Computed values

[r²SCAN ΔSCF] pair of Mo(110) electrodes separated by amorphous Al₂O₃, Al atom (bonded to 4 O at 1.70 to 1.82 Å; 5.2 Å into the amorphous Al2O3 from the electrode's outer plane) in a stack (remark: atoms' shifts narrowly missed their lab check; one small model of the interface; the stack has a lower, rebuilt form; the oxide's binding energies are probably too high): Al 2p core-electron binding energy (CEBE) from the Fermi level, with one-line calibration to experiment = 75.05 eV
[LAK ΔSCF on r²SCAN geometries] TiN(001)/a-Al₂O₃/TiN(001) (+5.2 O/nm²), Al atom (bonded to 4 O at 1.70 to 1.79 Å; bonded to the added O; 2.8 Å into the amorphous Al2O3 from the electrode's outer plane) at interstitial O (1.7 Å into the amorphous Al2O3 from the electrode's outer plane) in a stack (remark: atoms' shifts narrowly missed their lab check; one small model of the interface; the stack has a lower, rebuilt form; includes a wider rearrangement of the stack; atoms move off their sites; the oxide's binding energies are probably too high): Al 2p core-electron binding energy (CEBE) from the Fermi level, with one-line calibration to experiment = 73.39 eV